First-principles data

Within r²SCAN on r²SCAN+rVV10 geometries, a C atom (in C5H7O2; bonded to O and 2 C; one of 2 alike) of reacted acetylacetone (enol) (split into C5H7O2 (on Hf) and H (on O)) on clean surface of HfO2 in the amorphous phase (surface concentration Γ = 0.84 nm⁻²) (remark: one small patch, and a learned potential made the glass; other products may be lower) is found to have a Bader charge of C (ground state) of 0.70 e.